| Crystal | Symmetry | Method | Result |
|---|---|---|---|
| Be2ZnN2 | Pnma, No. 62 | r2SCAN meta-GGA | volumetric mass density 4.54 g cm⁻³; E_coh per atom 4.47 eV per atom |
| TaK2Cl7 | C2/c, No. 15 | r²SCAN+rVV10 | volumetric mass density 2.90 g cm⁻³; decomposition energy ΔE_d (compound minus competing phases) 44 meV per atom; E_coh per atom 3.84 eV per atom |